{"formula": "Ba₂GeO₄", "sg": "Ama2, #40", "xc": "mBEEF", "remark": "doubtful", "orientationally averaged effective hole mass (harmonic average) [m_0]": 3.019}